Calculated properties

SrYSe2F(100) surface (No. 129), 6.1 Å thin film; DFT-PBEsol; ionization potential: 4.88 eV
NbSe2IBr (No. 2), nanosheet, 4 ML; r²SCAN+D3(BJ); ionization potential: 5.33 eV
Sn2Ge3SeTe4(11-20) surface (No. 160), 8.7 Å thin film; DFT (r2SCAN); ionization potential: 4.97 eV
Pb2Cd2SnSe5(11-20) surface (No. 166), 8.4 Å thin film; hybrid DFT (HSE06); ionization potential: 5.00 eV
In2GaP2Sb(100) surface (No. 119), 10.5 Å thin film; PBEsol+D3(BJ); ionization potential: 4.55 eV
K2NiO2, slab cut parallel to the (110) plane, ca. 11 Å thick, outermost nickel exchanged for cobalt; hybrid DFT (HSE06); ionization potential: 4.78 eV
MgHg4SeTe4 (Imm2), (010) surface, 9.1 Å film; hybrid DFT (HSE06) (remark: doubtful: the cells may differ in a second way, such as a distortion that only some of them made, so their differences needn't come from the stated change); ionization potential: 5.52 eV
HfSnS4 (No. 11), nanosheet, 1 layer thick; rev-vdW-DF2; ionization potential: 6.73 eV
HfZr2TiS8 (No. 3), nanosheet, 2 ML; r²SCAN+D3(BJ); ionization potential: 6.59 eV
MoSTe, Sb_{Mo} defect (8-fold site) in a sheet, 1-in-12 replacement; DFT-PBEsol; ionization potential: 5.07 eV
γ-InSe, nanosheet, 2 ML; PBEsol+D3; ionization potential: 5.62 eV
SrO2(100) surface (No. 63), 5.2 Å thin film; r²SCAN+D3(BJ); ionization potential: 4.19 eV